rev-vdW-DF2 predicts that the point defect Va(Ge)^0 in IrGe2 [Fm-3m] (germanium-rich, 24 atoms/cell) has a formation energy E_f of 1.56 eV.
r2SCAN meta-GGA gives the point defect Va(Al)^0 in Al2SrTe4 [Cccm] (28-atom simulation cell, with respect to the elemental phases) a formation energy E_f of 3.20 eV.
SevenNet-l3i5 (machine-learned potential) gives the point defect Va(O)^0 (2-fold site) in Pb2K2Ge2O7 [P-3] (26-atom simulation cell, with respect to the elemental phases) a formation energy E_f of 3.73 eV.
r²SCAN+rVV10 gives a neutral In vacancy in ZrIn6 [Fm-3m] (28-atom cell, In-rich) a formation energy E_f of 0.14 eV.
r2SCAN meta-GGA predicts that a neutral Al vacancy (site 1 of 2) in ScAl3N4 [Amm2] (64-atom cell, from the pure elements) has a formation energy E_f of 9.09 eV.
r2SCAN meta-GGA predicts that a neutral Ca-on-Ru antisite in Ca2RuZn3 [R-3m] (24-atom cell, from the pure elements) has a formation energy E_f of 1.99 eV.
HSE06 hybrid DFT gives the point defect W(Zr)^0 in WZrBaN4 [P2_1/m] (28-atom simulation cell, with respect to the elemental phases) a formation energy E_f of 5.20 eV.
r2SCAN meta-GGA predicts that the point defect Va(Ni)^0 in Ni2TiSi2 [I4/mmm] (25-atom simulation cell, with respect to the elemental phases) has a formation energy E_f of 1.23 eV.